ordered Hf₀.₅Zr₀.₅Ge₂ [Amm2, #38] by the Boltzmann equation for a metal (on r²SCAN's electron-phonon coupling, with PBEsol's spin-orbit correction) → conduction-electron mean free path at 300 K calculated with r2SCAN plus any correction for spin-orbit interaction 9.4 nm, phonon-limited electrical resistivity at 300 K 29.54 micro-ohm cm, line resistivity at 8 nm linewidth and 300 K (square cross-section, r2SCAN with any spin-orbit coupling correction) 43.3 micro-ohm cm, Drude relaxation time at 300 K (r2SCAN, with any spin-orbit correction) 13.3 fs, resistivity along the most resistive direction divided by that along the least resistive (r²SCAN, any spin-orbit correction included) 3.55, r2SCAN electron-phonon resistivity at 300 K in the lowest-resistivity direction, including any SOC correction 22.16 micro-ohm cm
Zn3AlO4 [I-42m] by phonons alone in r²SCAN, at 300 K → conduction-electron mean free path at 300 K calculated with r2SCAN plus any correction for spin-orbit interaction 8.2 nm, phonon-limited electrical resistivity at 300 K 32.65 micro-ohm cm
PrRu₃B₂ [P6/mmm, #191] by phonons alone in r²SCAN, at 300 K → conduction-electron mean free path at 300 K calculated with r2SCAN plus any correction for spin-orbit interaction 3.5 nm, r2SCAN electron-phonon resistivity at 300 K, SOC-corrected where applicable 34.56 micro-ohm cm
LiMg₃Cu₈ [R3m, #160] by phonons alone in r²SCAN, at 300 K → conduction-electron mean free path at 300 K calculated with r2SCAN plus any correction for spin-orbit interaction 16.0 nm, r2SCAN electron-phonon resistivity at 300 K, SOC-corrected where applicable 8.04 micro-ohm cm